HSE06 run on Rh7Ga [Fm-3m] finished: electronic density of states near the Fermi level (within about 0.2 eV) = 0.817 states/eV per atom
rVV10 run on VTeCl [C2/m] finished: density ρ = 5.235 g/cm3, avg. NN distance rNN = 2.548 Å, lattice parameter a = 14.22 Å, cell length b = 3.334 Å, unit-cell edge length c = 5.975 Å, conventional unit-cell parameter β = 106.6 degrees
r2SCAN-L run on KBaSb [F4̄3m] finished: formation energy from the elements = -0.93 eV atom⁻¹
PBEsol run on chalcopyrite CuTlSe₂ finished: formation energy from the elements = -0.21 eV atom⁻¹ [measured: formation enthalpy -97.91 kJ/mol, or -0.2537 eV/atom (298 K, EMF)]
LDA run on RbKPb₂S₃ [Cm] (remark: doubtful: the cell and its end members may not have kept one structure) finished: ΔH_mix relative to K₂Pb₂S₃ (C2/m) and Rb₂Pb₂S₃ (C2/m) = -0.540 meV atom⁻¹
r2SCAN run on W₆RuCo [Pm3̄] finished: density ρ = 17.45 g/cm3, avg. NN distance rNN = 2.534 Å, lattice parameter a = 4.935 Å, mean distance between the tungsten site and the 14 closest atoms = 2.868 Å
HSE06 run on Cu₂ZrP₂ [P3̄m1] finished: lowest zone-centre optic mode frequency (negative when imaginary) = 111.0 cm⁻¹
DD-PBE0 run on Ba2LaTaO6 [R-3] finished: calculated minimum vertical band gap = 5.823 eV
PBEsol run on Sc2TaZn6 [P6/mmm] finished: formation energy from the elements = -0.24 eV atom⁻¹
LDA run on VPtS₃Te [P3m1] finished: net spin moment = 0.17 μB/atom
PET-OMat-S (machine-learned potential) run on Ba₅SSe₄ [Immm] (remark: without LO-TO splitting) finished: maximum zone-center phonon frequency (no LO-TO splitting) = 187 cm⁻¹
MACE-MPA-0 (machine-learned potential) run on Zn₂Hf₂S₅O [P1] finished: B0 = 55 GPa